Computed values

- GaIn₆B₃P₄As₆ (space group C2): DFT-PBEsol (remark: doubtful: it relaxed to a cell whose proportions differ from the given one's by over 8%) mixing enthalpy with respect to Imm2 In₃Ga₂P₂As₃ and Imm2 In₃B₂P₂As₃ 11.24 meV atom⁻¹